First-principles data

Formula	Symmetry	System	Method	Remark	Result
the Σ3 (112)[1-10] symmetric tilt grain boundary in bcc Mo	-	pulled along its normal at 0 K with the lateral lattice held, 20-site bicrystal 2.7 Å across at its narrowest with boundaries 13 Å apart, 450 eV cutoff	r²SCAN	not checked against measurements; usually a few % past an instability	highest normal stress reached in ideal tensile deformation 40.6 GPa
In1 P1	F-43m, cubic	under uniaxial tension along [111], all other stress components relaxed	r²SCAN	this method missed its lab check	ideal tensile strength σ_ideal at the first Cauchy stress maximum 12.6 GPa; ratio of theoretical strength to Young's modulus (σ_th/E) 0.112
Ga1 N1	P63mc, hexagonal	ordered alloy formed by replacing 1 out of every 6 Ga atoms with Al, B4 parent lattice, cell formula Ga5AlN6, cell symmetry P31m, total charge 0, tensile axis [0001], uniaxial stress conditions	RPBE	not checked against measurements; earlier instabilities weren't tested	ideal tensile strength σ_ideal at the first Cauchy stress maximum 27.5 GPa; critical engineering strain ε_c at peak tensile stress 12.5 %; solute-induced relative change in the host's ideal strength in tension 5.2 %
Al1 N1	P63mc, hexagonal	ordered alloy formed by replacing 1 out of every 6 Al atoms with Sc, B4 parent lattice, cell formula Al5ScN6, cell symmetry P31m, total charge 0, tensile axis [0001], uniaxial stress conditions	r²SCAN	not checked against measurements; earlier instabilities weren't tested	ideal tensile strength σ_ideal at the first Cauchy stress maximum 36.7 GPa; critical engineering strain ε_c at peak tensile stress 16 %; solute-induced relative change in the host's ideal strength in tension -14.0 %